First-principles data

Compound  Case  Method  Remark  Stable charge q (E_F at the ML MoS2 VBM) [e]  Stable charge state with the Fermi level at the conduction band minimum of monolayer MoS2 [e]
an O vacancy near the interface of amorphous SiO2 on monolayer MoS2  6.1 Å into the amorphous SiO2 from interface 1, at a site bonded to 2 Si  HISS  one site in one model; shallow levels aren't counted  2  0.00
near-interface V_S–H complex for h-BN on single-layer MoS2  1.5 Å from interface 1 in monolayer MoS2  r2SCAN+rVV10  one site in one model; shallow levels aren't counted; includes a wider rearrangement of the stack  1  -1